Computed values

Task: estimate the GGA-PBEsol result for a neutral Hf-on-Ta antisite (site 3 of 3) in HfTa3Nb2N6 (P3m1) (48-atom cell).
Answer: density of states within about 0.4 eV of the Fermi level 0.230 states/eV per atom

Task: estimate the HSE06 hybrid DFT result for the MnBiSe₂Br (010) surface (Pnma) (8.0 Å film) (remark: not the ground state).
Answer: electron affinity 3.72 eV

Task: estimate the optB86b-vdW result for the (100) surface of Mg3IrCu (Cmcm) (8.9 Å film) (remark: doubtful).
Answer: density of states within about 0.2 eV of the Fermi level 0.469 states/eV per atom

Q: What does r2SCAN meta-GGA give for a neutral yttrium-site vacancy (site 1 of 2) in Y₂Sc₃AlN₆ (C2) (48-atom cell) (remark: doubtful: the moment doesn't fit the electron count, so bands are partly filled on this k-mesh)?
A: The net spin moment of the cell is 1.596 μB and the largest spin moment on one atom is 0.494 μB.

Q: What does r2SCAN+SOC give for the Cu₂SnTe₃ (010) surface (Imm2) (6.4 Å film)?
A: The ionization energy is 4.74 eV.

Task: estimate the r2SCAN-L result for a neutral niobium-site vacancy (site 1 of 4) in TaNb₄CN₄ (I4mm) (50-atom cell) (remark: doubtful: the average over energy may be far from the value at the Fermi level itself, and can even change the other way).
Answer: density of states within about 0.4 eV of the Fermi level 0.376 states/eV per atom

Q: What does r2SCAN meta-GGA give for the MgSc₃Ru₂ (110) surface (P4/mmm) (4.5 Å film)?
A: The work function is 3.82 eV.

Task: estimate the PBEsol+DMFT result for CrRh₈ (I4/mmm).
Answer: largest lasting moment of a d shell in the paramagnet 0.435 μB, largest instantaneous moment of a d shell 2.202 μB and mass enhancement of the quasiparticles 1.243